Calculations on AuMe3(PMe3) adsorbed on hydroxylated α-Al2O3(0001), with 15.3 bridging OH per nm² (coverage 0.73 per nm², intact) with r2SCAN+rVV10 yield a shortest non-bonded adsorbate Au to surface H distance of 2.54 angstrom and a maximum change in Au–P bond length upon adsorption of 0.014 angstrom.